Computed values

gaseous MoO2(OMe)⁻, singlet, anion of: methoxodioxomolybdenum by ωB97X-D3(BJ) => Hirshfeld charge on Mo 0.38 e, Hirshfeld atomic charge of each terminal O bound to the Mo centre -0.53 e, Hirshfeld charge of the OMe group -0.33 e
gaseous MoMe⁺, quintet, cation of: methylmolybdenum by ωB97X-D3(BJ) => Hirshfeld charge on Mo 1.03 e, Hirshfeld charge of the methyl ligand -0.03 e, Mo Hirshfeld spin population 3.95, Hirshfeld spin population ρs(CH₃) 0.05
gaseous MoI5, name: molybdenum pentaiodide by ωB97X-D3(BJ) => Hirshfeld charge on Mo 0.35 e, lowest I Hirshfeld atomic charge -0.10 e, most positive stockholder (Hirshfeld) charge of any I atom 0.04 e, Mo Hirshfeld spin population 0.93, lowest Hirshfeld spin population among the iodine atoms -0.02, maximum Hirshfeld spin population ρs(I) 0.02
gaseous MoMeF4⁺, singlet, cation of: tetrafluoro(methyl)molybdenum by ωB97X-D3(BJ) (remark: a ground state's spin is unsure) => Hirshfeld charge on Mo 1.24 e, Hirshfeld charge of the methyl ligand 0.17 e, lowest F Hirshfeld atomic charge -0.11 e, most positive stockholder (Hirshfeld) charge of any F atom -0.10 e
gaseous MoCl3Br2⁺, singlet, cation of: dibromotrichloromolybdenum by ωB97X-D3(BJ) (remark: a ground state's spin is unsure) => Hirshfeld charge on Mo 0.72 e, lowest Cl Hirshfeld atomic charge 0.00 e, most positive stockholder (Hirshfeld) charge of any Cl atom 0.01 e, lowest Br Hirshfeld atomic charge 0.08 e, most positive stockholder (Hirshfeld) charge of any Br atom 0.18 e
gaseous Mo(allyl)2⁺, quartet, cation of: bis(allyl)molybdenum by ωB97X-D3(BJ) => Hirshfeld charge on Mo 0.65 e, Hirshfeld charge on each allyl ligand 0.17 e, Mo Hirshfeld spin population 2.71, Hirshfeld spin population on each allyl ligand 0.14
gaseous MoO(OEt)⁻, triplet, anion of: ethoxooxomolybdenum by ωB97X-D3(BJ) => Hirshfeld charge on Mo -0.09 e, Hirshfeld charge q of the O atom bonded only to the central Mo -0.52 e, stockholder (Hirshfeld) charge on the EtO ligand -0.39 e, Mo Hirshfeld spin population 2.00, Hirshfeld spin density on the terminal O of the central Mo atom -0.04, Hirshfeld spin on the OEt group 0.03
gaseous MoO2Cl2(SMe2)⁻, doublet, anion of: dichloro(dimethyl sulfide)dioxomolybdenum by ωB97X-D3(BJ) => Hirshfeld charge on Mo 0.60 e, Hirshfeld partial charge on each oxygen atom -0.47 e, lowest Cl Hirshfeld atomic charge -0.39 e, most positive stockholder (Hirshfeld) charge of any Cl atom -0.38 e, Hirshfeld charge on the dimethyl sulfide ligand 0.09 e, Mo Hirshfeld spin population 0.74